Calculated properties

With LAK, we obtain for rhombohedral ZrNbCN (R3m) a near-Fermi-level density of states (DOS, window half-width ≈ 0.4 eV) of 0.312 states/eV per atom.
With PBE+D3(BJ), we obtain for As_S (next to 3 Mo) in hexagonal MoVS4 (P-6m2) (6.25% As) a near-Fermi-level density of states (DOS, window half-width ≈ 0.4 eV) of 0.440 states/eV per atom, a spin polarization around the Fermi energy of -19.23 %, a net spin magnetisation per cell of 2.877 μ_B and a maximum spin magnetic moment on a single atom of 0.707 μ_B.
With PBE, we obtain for cubic Mn6FeCu (Pm-3) (remark: doubtful) a near-Fermi-level density of states (DOS, window half-width ≈ 0.4 eV) of 1.475 states/eV per atom.
Calculations on Zr substituting for V (next to 6 Si, 4 Ta and 2 V) in V2TaMoSi4 (Pmm2) (25% Zr) with PBEsol yield a near-Fermi-level density of states (DOS, window half-width ≈ 0.4 eV) of 0.578 states/eV per atom.
With WC, we obtain for Te_P in trigonal MoP (P3m1) (under -0.8% of biaxial strain in the (0001) plane, 1 in 18) a near-Fermi-level density of states (DOS, window half-width ≈ 0.4 eV) of 0.388 states/eV per atom.
With r2SCAN, we obtain for neutral Cu_i in rhombohedral Al5N2P2As (R3m) (30-atom cell) a near-Fermi-level density of states (DOS, window half-width ≈ 0.4 eV) of 0.121 states/eV per atom.
With GFN1-xTB (tight binding), we obtain for orthorhombic SiGe (Iba2) a near-Fermi-level density of states (DOS, window half-width ≈ 0.4 eV) of 0.152 states/eV per atom and a mixing energy relative to Si and Ge in the Ia-3 structure of -70.25 meV/atom.
Calculations on Sn_Si in orthorhombic NaAlSi (Cmme) (under -1% of biaxial strain in the (110) plane, 1 in 8) with PBE yield a near-Fermi-level density of states (DOS, window half-width ≈ 0.4 eV) of 0.159 states/eV per atom.
With AM05, we obtain for monoclinic Si8GeCSn6 (Cm) a near-Fermi-level density of states (DOS, window half-width ≈ 0.4 eV) of 0.200 states/eV per atom.
With PBE, we obtain for Mn_Fe (13-fold site) in tetragonal Fe2P (P4/nmm) (12.5% Mn) a near-Fermi-level density of states (DOS, window half-width ≈ 0.4 eV) of 0.965 states/eV per atom, a spin polarization around the Fermi energy of -54.04 %, a net spin magnetisation per cell of 12.17 μ_B and a maximum spin magnetic moment on a single atom of 2.434 μ_B.
With r2SCAN, we obtain for Cl_N (site 1 of 7) in triclinic Hf7ZrCN7 (P1) (1 in 14) a near-Fermi-level density of states (DOS, window half-width ≈ 0.4 eV) of 0.242 states/eV per atom.
With PBE, we obtain for tetragonal TaNbCo6 (P4/mmm) a near-Fermi-level density of states (DOS, window half-width ≈ 0.4 eV) of 1.091 states/eV per atom.
Calculations on trigonal AlMo3C2N2 (P-3m1) with r2SCAN yield a near-Fermi-level density of states (DOS, window half-width ≈ 0.4 eV) of 0.203 states/eV per atom.
Calculations on neutral Pt_i in orthorhombic PtGe2 (Pnnm) (24-atom cell) with PBEsol yield a near-Fermi-level density of states (DOS, window half-width ≈ 0.4 eV) of 0.323 states/eV per atom.
With RPBE, we obtain for Ga_Cd (7-fold site) in monoclinic BaCaCd4Sb4 (P2/m) (25% Ga) a near-Fermi-level density of states (DOS, window half-width ≈ 0.4 eV) of 0.181 states/eV per atom.
Calculations on a freestanding sheet of Ta2PdS6 with PBE yield a near-Fermi-level density of states (DOS, window half-width ≈ 0.4 eV) of 0.142 states/eV per atom.
With r2SCAN+SOC, we obtain for Sb_Ge (4-fold site) in monoclinic Ge3C (C2/m) (16.7% Sb) a near-Fermi-level density of states (DOS, window half-width ≈ 0.4 eV) of 0.145 states/eV per atom.
Calculations on trigonal Hf2ZrC2N (P3m1) (under +2.4% of biaxial strain in the (0001) plane) with PBE yield a near-Fermi-level density of states (DOS, window half-width ≈ 0.4 eV) of 0.180 states/eV per atom.
Calculations on orthorhombic RhCoCuNi (Pmm2) with PBEsol yield a near-Fermi-level density of states (DOS, window half-width ≈ 0.4 eV) of 1.320 states/eV per atom, a spin polarization around the Fermi energy of -51.24 % and a maximum spin magnetic moment on a single atom of 1.842 μ_B.
Calculations on Hg_Ga in trigonal In2GaAs2Sb (P3m1) (1 in 4) with PW91 yield a near-Fermi-level density of states (DOS, window half-width ≈ 0.4 eV) of 0.142 states/eV per atom.
Calculations on a neutral C-on-N antisite (next to 3 Nb and 3 Ta) in TaNbCN (P3m1) (32-atom cell) with optB88-vdW yield a near-Fermi-level density of states (DOS, window half-width ≈ 0.4 eV) of 0.367 states/eV per atom.
Calculations on P_Si in orthorhombic PbSiGe2 (Pmm2) (25% P) with PBEsol yield a near-Fermi-level density of states (DOS, window half-width ≈ 0.4 eV) of 0.189 states/eV per atom.
Calculations on Au_Cu in trigonal NiCuAl3 (P-3m1) (1 in 6) with rev-vdW-DF2 yield a near-Fermi-level density of states (DOS, window half-width ≈ 0.4 eV) of 0.205 states/eV per atom.
With r2SCAN+SOC, we obtain for C15 TaV2 (Fd-3m) a near-Fermi-level density of states (DOS, window half-width ≈ 0.4 eV) of 0.962 states/eV per atom.